First-principles data

We ran GGA-PBEsol on GdPdAl (Pnma, no. 62) and found that its polycrystalline longitudinal elastic wave velocity vl is 4.217 km/s, its polycrystalline transverse sound velocity is 2.034 km/s and its elastic Debye temperature θD is 252.4 K.
We ran GGA-PBEsol on Y3Cu3AlIn2 (Amm2) (Amm2 order with 33% unlike pairs) and found that its mean atomic volume is 19.7 Å³/atom.
We ran SCAN on Mg5PdIn2 (I4/mmm, no. 139) (-1% equibiaxial strain in (001)) (remark: doubtful) and found that its DOS near EF (about ±0.2 eV) is 0.311 states/eV per atom.
We ran r²SCAN on Co2FePd (P4/nmm) (remark: without LO-TO splitting) and found that its highest phonon wavenumber at q = 0 (without LO–TO splitting) is 291 cm-1.
When ordered In0.75Ga0.25Se (R3m, no. 160) is calculated with HSE06+D3, the calculated minimum direct band gap is 1.221 eV.
When Zr2PdMn3Al2 (P3m1, no. 156) is calculated with MACE-MPA-0 (machine-learned potential), the arithmetic mean of the Voigt and Reuss shear moduli is 34.26 GPa, the aggregate Young's modulus Y (VRH) is 89.88 GPa, the single-crystal elastic constant C11 is 132.7 GPa, the single-crystal elastic constant C12 is 79.31 GPa, the single-crystal elastic constant C13 is 51.76 GPa and the single-crystal elastic constant C33 is 101.7 GPa.
When Hf4CoP (P4/mcc, no. 124) is calculated with PET-OMat-S (machine-learned potential), the formation energy per atom is -0.61 eV per atom.
When Mg3CoAu2 (P4/mmm, no. 123) is calculated with PET-OMat-S (machine-learned potential), the incompressibility is 83 GPa.
We ran GGA-PBEsol on HfTaTi2O8 (C2/m) and found that its formation energy per atom is -3.17 eV per atom.
When CdSnSTe (P2/m, no. 10) is calculated with AM05 (remark: doubtful: it includes the strain energy of another functional's geometry), the formation energy per atom is -0.36 eV per atom.
When CoCu (Pm-3m, no. 221) is calculated with mBEEF (remark: doubtful: the cell isn't fully relaxed), the mean atomic volume is 11.1 Å³/atom.
We ran PET-OMat-S (machine-learned potential) on Ru2NiCu5 (C2/m, no. 12) (under 5 GPa) and found that its mean atomic volume is 12.1 Å³/atom.
When Rb3NbO4 (I-42m) is calculated with LDA, the calculated VBM–CBM gap is 3.01 eV.
When Ca2SnTe5 (Cm, no. 8) (same cell size and shape as Ba2SnTe5) is calculated with r²SCAN, the DOS near EF (about ±0.2 eV) is 0.076 states/eV per atom.
When Zr9Pd11 (I4/m, no. 87) (under 16 GPa) is calculated with r²SCAN, the mean atomic volume is 16.8 Å³/atom.
We ran r²SCAN on Ta4Nb4Mo (I4/mmm) and found that its formation energy per atom is -0.05 eV per atom.
We ran optB88-vdW on CsTlNaYCl6 (F-43m, no. 216) and found that its formation energy per atom is -2.21 eV per atom.
We ran MACE-MPA-0 (machine-learned potential) on Ta2RuAl3 (P6_3/mmc, no. 194) (remark: without LO-TO splitting) and found that its highest phonon wavenumber at q = 0 (without LO–TO splitting) is 438 cm-1.
We ran BLYP on IrIn2 (Fm-3m, no. 225) and found that its lowest ω_opt(Γ) (< 0 if imaginary) is 115.0 cm-1.
We ran MS2 on ordered Mg0.5Hg0.5Te (Amm2, no. 38) and found that its mean atomic volume is 34.0 Å³/atom.
We ran HSE on Nb3SbO8F4 (Pmm2) and found that its formation energy per atom is -2.67 eV per atom.
We ran optB88-vdW on Sb8Se9 (R-3m, no. 166) (remark: doubtful: it includes the strain energy of another functional's geometry) and found that its formation energy per atom is -0.20 eV per atom.
When a sheet of TaSSe (uniaxial ε = +3% along the shortest lattice translation) is calculated with PET-OMat-S (machine-learned potential), the lowest ω_opt(Γ) (< 0 if imaginary) is 154.5 cm-1.
When ordered CrTeBr0.5I0.5 (Pmm2, no. 25) (AFM, alternating (110) planes) is calculated with LDA, the maximum local spin moment is 2.804 μ_B.